DFT results

Formula & Theory & Remark & ΔrH(298 K) [kJ mol⁻¹] \\
\hline
the gas-phase reaction BH3 → BH + H2 & CCSD(T)//PBE0-D3(BJ) & not checked against measurements & 335.6 \\